compound; space group; case; theory; net magnetic moment μ [Bohr magnetons per atom]
AgCl6NiRh; P-31m, No. 162; fixed KNiRhCl6 cell; r2SCAN+rVV10; 0.2
RuTi2O6; P312; -1.5% biaxial strain in the (0001) plane; HSE06; 0.2